Calculated properties

[DFT-r2SCAN] In4N3P (Pm): theoretical HOMO-LUMO energy gap ΔEHL = 0.000 eV
[N12] HfSnS2Se2 (C2), sulfur-site chlorine (3-fold site), 1 out of 8: theoretical HOMO-LUMO energy gap ΔEHL = 0.000 eV
[HSE06+D3(BJ)] Mg2VI6 (P-31m), neutral vacant iodine site, periodic cell with 27 atoms: theoretical HOMO-LUMO energy gap ΔEHL = 1.237 eV, total spin magnetic moment of the cell = 10 μB, maximum spin magnetic moment on a single atom = 3.107 μB
[optB88-vdW] ordered InP0.75Sb0.25 (R3m), neutral vacant phosphorus site (site 3 of 3), periodic cell with 32 atoms (remark: doubtful: the moment doesn't fit the electron count, so bands are partly filled on this k-mesh): theoretical HOMO-LUMO energy gap ΔEHL = 0.000 eV
[DFT-HSE06] ordered Sn0.1875Ge0.6875Si0.125 (P3m1), germanium-site carbon (site 8 of 11), 1 out of 33: theoretical HOMO-LUMO energy gap ΔEHL = 0.079 eV
[DFT-HSE06] ordered W0.25Mo0.75S0.5Te1.5 (P3m1), tellurium-site antimony (site 5 of 6), 1 out of 18: theoretical HOMO-LUMO energy gap ΔEHL = 0.000 eV
[r²SCAN+D3(BJ)-ATM] tetragonal Cu2CdGeSe4: theoretical HOMO-LUMO energy gap ΔEHL = 0.194 eV
[DFT-HSE06] In2GaAlSb4 (Pm), neutral Sb vacancy (site 7 of 8), 32-atom cell: theoretical HOMO-LUMO energy gap ΔEHL = 0.000 eV